DFT results

crystal & space group & theory & U magnetic moment [μB] \\
\hline
Rb2UBr2Cl4 & C2/m & r2SCAN+U & 1.89 \\